Computed values

| Crystal | Symmetry | System | Theory | Remark | Result | experiment |
|---|---|---|---|---|---|---|
| Sr4BiSbO | Cmcm | - | DFT (r2SCAN) | - | calculated density 5.288 g/cm³; average nearest-neighbor distance 2.879 angstrom; length of lattice vector a 7.080 angstrom; unit-cell parameter b 17.47 angstrom; unit cell dimension c 7.082 angstrom; avg. distance from Bi to its 9 NNs 3.523 angstrom | - |
| orthorhombic Ag2GeS2Te(010) surface | Imm2 | 17.8 Å thick film | vdW-DF2 | - | electron affinity 5.21 eV | - |
| rhombohedral PtPd4Se8 | R-3m | - | DFT (r2SCAN) | - | ΔHf -0.28 eV atom⁻¹ | - |
| HgZn3S4 | P3m1 | (11-20) surface, 5.8 Å film | DFT (r2SCAN) | - | surface energy γ 0.43 J/m^2 | - |
| tetragonal Ca2CoC | I-42d | - | DFT (PBEsol) | - | N(E) within ~0.4 eV of EF 0.604 states/eV per atom | - |
| trigonal sodium hexafluorotitanate | P-31m | - | hybrid DFT (HSE06) | - | E_onset (α = 10 μm⁻¹) 7.197 eV; reflectivity at 589 nm 3.274 %; optical constant n at 589 nm 1.442; absorption index k at 589 nm 0.000; optical constant n at 193 nm 1.683; absorption index k at 193 nm 0.000 | Na2TiF6 (hexagonal, P321): refractive index = 1.419 (at 589 nm, in the basal plane) |
| TiV2NbO8 | Cmm2 | Re substituting for Nb, 1 in 4 | DFT (r2SCAN) | - | length of lattice vector a 6.497 angstrom; unit-cell parameter b 6.553 angstrom; unit cell dimension c 5.903 angstrom; average distance from the dopant site to its 6 nearest neighbors 1.946 angstrom; change in cell volume per atom -0.242 % | - |
| trigonal Ca2MgS3 | P-3m1 | Mg-site Sb (SbMg), 1 out of 4 | hybrid DFT (HSE06) | doubtful | total magnetic moment per cell 0.500 μ_B; largest local spin magnetic moment μ_spin 0.213 μ_B | - |
| Ta2Ru | Fmmm | - | optB86b-vdW | doubtful: the average over energy may be far from the value at the Fermi level itself, and can even change the other way | N(E) within ~0.4 eV of EF 0.816 states/eV per atom | - |
| FeZrBr6 | C2/m | - | rVV10 | - | length of lattice vector a 6.603 angstrom; unit-cell parameter b 11.44 angstrom; unit cell dimension c 6.233 angstrom | - |
| orthorhombic SrCaSnO4 | Cmcm | - | TASK | - | calculated electronic band gap 4.64 eV | - |
| monoclinic CdHg2Se3(010) surface | Cc | 13.0 Å thick film | hybrid DFT (HSE06) | - | electron affinity 4.66 eV | - |